We ran r2SCAN on an O vacancy near the interface of amorphous Al2O3 on amorphous InGa3Zn2O8 (3.2 Å into the amorphous Al2O3 from interface 1, at a site bonded to 4 Al) (remark: one site in one model; one charge is only metastable; a lower structure may be missing; the same calculation in HSE06 missed its lab check) and found that its defect level (+2/+1) above E<sub>V</sub> of a-InGa<sub>3</sub>Zn<sub>2</sub>O<sub>8</sub> is 3.36 eV and its defect level (+2/0) above E<sub>V</sub> of a-InGa<sub>3</sub>Zn<sub>2</sub>O<sub>8</sub> is 3.23 eV.
We ran TASK on an O vacancy near the interface of amorphous HfO2 on amorphous InGa3Zn2O8 (4.0 Å into the amorphous InGa3Zn2O8 from interface 2, at a site bonded to 1 Ga + 3 In) (remark: one site in one model; the glass itself may hold the carrier; includes a wider rearrangement of the stack; not converged with the cell's size; a lower structure may be missing; the same calculation in HSE06 missed its lab check) and found that its defect level (+2/0) above E<sub>V</sub> of a-InGa<sub>3</sub>Zn<sub>2</sub>O<sub>8</sub> is 2.02 eV.